In<sub>5</sub>N<sub>2</sub>Sb<sub>3</sub> (R3m)
functional: PET-OMat-S (machine-learned potential)
stiffness matrix element C44: 13.78 GPa

ordered ZnSe<sub>0.5</sub>Te<sub>0.5</sub> (P3m1)
functional: Stillinger-Weber (force field)
stiffness matrix element C44: 28.30 GPa
Hill-averaged Poisson ratio: 0.316
longitudinal wave speed c<sub>L</sub> in a polycrystal: 4.720 km s⁻¹
polycrystalline transverse sound velocity: 2.447 km s⁻¹
Debye temperature from elastic constants: 276.5 K

Ag-Cu-Al compound AgCuAl (P3m1)
functional: MACE-MPA-0 (machine-learned potential)
stiffness matrix element C44: 32.53 GPa
Hill-averaged Poisson ratio: 0.338
longitudinal wave speed c<sub>L</sub> in a polycrystal: 4.391 km s⁻¹
polycrystalline transverse sound velocity: 2.170 km s⁻¹
Debye temperature from elastic constants: 292.7 K

bismuth indium oxide BiIn<sub>3</sub>O<sub>6</sub> (R3)
functional: SevenNet-0+D3(BJ) (machine-learned potential)
stiffness matrix element C44: 47.74 GPa
Hill-averaged Poisson ratio: 0.345
longitudinal wave speed c<sub>L</sub> in a polycrystal: 5.037 km s⁻¹
polycrystalline transverse sound velocity: 2.447 km s⁻¹
Debye temperature from elastic constants: 341.2 K

calcium lead aluminum sulfide CaPbAl<sub>4</sub>S<sub>8</sub> (P422)
functional: PET-MAD-S 1.6 (machine-learned potential)
stiffness matrix element C44: 23.70 GPa
Hill-averaged Poisson ratio: 0.254
longitudinal wave speed c<sub>L</sub> in a polycrystal: 4.860 km s⁻¹
polycrystalline transverse sound velocity: 2.791 km s⁻¹
Debye temperature from elastic constants: 326.1 K

lithium indium phosphide Li<sub>5</sub>InP (P4/mmm)
functional: PET-OMat-S (machine-learned potential)
stiffness matrix element C44: 15.89 GPa
Hill-averaged Poisson ratio: 0.263
longitudinal wave speed c<sub>L</sub> in a polycrystal: 4.303 km s⁻¹
polycrystalline transverse sound velocity: 2.441 km s⁻¹
Debye temperature from elastic constants: 309.5 K

Zn<sub>3</sub>SeTe<sub>2</sub> (P6<sub>3</sub>mc)
functional: SevenNet-l3i5 (machine-learned potential)
stiffness matrix element C44: 17.41 GPa

Na-Mg-Au compound Na<sub>4</sub>MgAu (I422)
functional: MACE-MPA-0 (machine-learned potential)
stiffness matrix element C44: 7.13 GPa

BaLaBi (I4/mmm)
functional: MACE-MPA-0 (machine-learned potential)
stiffness matrix element C44: 13.28 GPa

Ti-V compound Ti<sub>7</sub>V (P-6m2)
functional: MEAM (force field)
stiffness matrix element C44: 42.32 GPa
Hill-averaged Poisson ratio: 0.334
longitudinal wave speed c<sub>L</sub> in a polycrystal: 6.011 km s⁻¹
polycrystalline transverse sound velocity: 3.002 km s⁻¹
Debye temperature from elastic constants: 389.4 K

Zn2AsBr (R3m, no. 160)
functional: LDA
stiffness matrix element C44: 9.20 GPa

β1-trinickel silicide
functional: r2SCAN+rVV10
stiffness matrix element C44: 152.7 GPa
Hill-averaged Poisson ratio: 0.286
longitudinal wave speed c<sub>L</sub> in a polycrystal: 7.009 km s⁻¹
polycrystalline transverse sound velocity: 3.835 km s⁻¹
Debye temperature from elastic constants: 584.3 K

titanium vanadium tungsten carbide Ti<sub>3</sub>VWC<sub>5</sub> (R3m)
functional: PET-OMat-S (machine-learned potential)
stiffness matrix element C44: 195.4 GPa
Hill-averaged Poisson ratio: 0.228
longitudinal wave speed c<sub>L</sub> in a polycrystal: 8.351 km s⁻¹
polycrystalline transverse sound velocity: 4.957 km s⁻¹
Debye temperature from elastic constants: 758.7 K

rhombohedral antimony selenide
functional: PET-MAD-S 1.6+D3(BJ) (machine-learned potential)
stiffness matrix element C44: 23.95 GPa

TaNb<sub>2</sub>CN<sub>2</sub> (P-6m2)
functional: MACE-MPA-0 (machine-learned potential)
stiffness matrix element C44: 76.18 GPa
Hill-averaged Poisson ratio: 0.342
longitudinal wave speed c<sub>L</sub> in a polycrystal: 6.882 km s⁻¹
polycrystalline transverse sound velocity: 3.375 km s⁻¹
Debye temperature from elastic constants: 506.1 K

lead platinum sulfide Pb<sub>3</sub>PtS<sub>8</sub> (R-3m)
functional: PET-MAD-S 1.6 (machine-learned potential)
stiffness matrix element C44: 21.21 GPa
Hill-averaged Poisson ratio: 0.263
longitudinal wave speed c<sub>L</sub> in a polycrystal: 3.362 km s⁻¹
polycrystalline transverse sound velocity: 1.906 km s⁻¹
Debye temperature from elastic constants: 215.1 K

VNbCSi (R3m)
functional: PET-MAD-S 1.6 (machine-learned potential)
stiffness matrix element C44: 106.6 GPa
Hill-averaged Poisson ratio: 0.294
longitudinal wave speed c<sub>L</sub> in a polycrystal: 7.273 km s⁻¹
polycrystalline transverse sound velocity: 3.927 km s⁻¹
Debye temperature from elastic constants: 558.5 K

CuAlO2 (R3m)
functional: MACE-MPA-0 (machine-learned potential)
stiffness matrix element C44: 22.84 GPa

SnSi5 (P3m1)
functional: PBE+rVV10L
remark: doubtful
stiffness matrix element C44: 41.78 GPa
Hill-averaged Poisson ratio: 0.258
H<sub>V</sub> (empirical estimate): 6.608 GPa
longitudinal wave speed c<sub>L</sub> in a polycrystal: 6.503 km s⁻¹
polycrystalline transverse sound velocity: 3.713 km s⁻¹
Debye temperature from elastic constants: 434.6 K

ordered Ba<sub>0.5</sub>Sr<sub>0.5</sub>F<sub>2</sub> (P4/nmm)
functional: PBEsol
stiffness matrix element C44: 28.17 GPa
Hill-averaged Poisson ratio: 0.310
longitudinal wave speed c<sub>L</sub> in a polycrystal: 4.739 km s⁻¹
polycrystalline transverse sound velocity: 2.486 km s⁻¹
Debye temperature from elastic constants: 318.5 K

lithium magnesium oxide Li<sub>6</sub>MgO<sub>4</sub> (P6<sub>3</sub>mc)
functional: MACE-MPA-0 (machine-learned potential)
stiffness matrix element C44: 36.19 GPa
Hill-averaged Poisson ratio: 0.330
longitudinal wave speed c<sub>L</sub> in a polycrystal: 7.636 km s⁻¹
polycrystalline transverse sound velocity: 3.843 km s⁻¹
Debye temperature from elastic constants: 608.1 K

ordered Mg<sub>0.2</sub>Hg<sub>0.8</sub>S (I-4m2)
functional: PBEsol
stiffness matrix element C44: 24.26 GPa
Hill-averaged Poisson ratio: 0.377
longitudinal wave speed c<sub>L</sub> in a polycrystal: 3.493 km s⁻¹
polycrystalline transverse sound velocity: 1.555 km s⁻¹
Debye temperature from elastic constants: 179.2 K

BaTiO2S (P4/mmm)
functional: MACE-MPA-0 (machine-learned potential)
stiffness matrix element C44: 51.17 GPa
Hill-averaged Poisson ratio: 0.267
longitudinal wave speed c<sub>L</sub> in a polycrystal: 6.216 km s⁻¹
polycrystalline transverse sound velocity: 3.503 km s⁻¹
Debye temperature from elastic constants: 456.6 K

Yb-Cr-Mn-Bi compound YbCrMnBi<sub>2</sub> (P3m1)
functional: PET-OMat-S (machine-learned potential)
remark: doubtful: it relaxed to a cell whose proportions differ from the given one's by over 8%
stiffness matrix element C44: 12.29 GPa